Q: What does HSE06 hybrid DFT give for Co on Si's site in diamond cubic Si in Fd-3m (charge -1, spin 1, about Cs symmetry, nucleus: Si with 4 Si at 2.33 to 2.36 Å, 3.89 Å from the atom with the most spin, mean of 4 alike)?
A: The Voronoi spin population of the atom is 0.017 electrons, the s-orbital spin population in the atom's PAW sphere is 0.002 electrons, the l = 1 component of the spin population in the atom's PAW sphere is 0.004 electrons and the N<sub>d</sub>↑ − N<sub>d</sub>↓ in the atom's PAW sphere is 0.001 electrons.

Task: estimate the LAK on r2SCAN geometries result for N-substituted 3C-SiC (F-43m) at a doping level of 3.0×10²¹ atoms/cm³ (6.25% of Si lattice positions) (neutral impurities periodically arranged on sites of 3m symmetry, undoped crystal's r2SCAN cell dimensions, no spin-orbit interaction) (remark: not checked against measurements).
Answer: ΔE<sub>CBM</sub> (doped minus undoped, host cores aligned) 0.243 eV, retained spectral weight at the conduction band minimum (CBM) 83 %, projection of the CBM state onto N 2.8 % and energy of the minority-spin conduction band edge relative to the majority-spin edge -0.045 eV

Q: What does HSE06 on r2SCAN geometries give for a Ga atom (bonded to 4 O; 3.30 Å from the defect) at an O vacancy holding one H (charge +1; as H on metal; the missing O was bonded to 1 Ga and 2 Zn; nearest metals Ga at 1.7 Å, Zn at 2.2 Å, Zn at 2.3 Å, Ga at 3.2 Å and Ga at 3.4 Å) in amorphous InGaZnO<sub>4</sub> (remark: such values missed their lab check; a learned potential made the glass)?
A: The C_Q (e²qQ/h) of ⁷¹Ga is 25.0 MHz.

Task: estimate the r2SCAN-D4//ωB97X-D3(BJ) result for the gas-phase electron-impact dissociative ionization e + MoH<sub>2</sub>F<sub>2</sub> → MoHF<sub>2</sub>⁺ + H + 2e (remark: not checked against measurements; a ground state's spin is unsure).
Answer: thermodynamic energy threshold E<sub>thr</sub> at 0 K 11.55 eV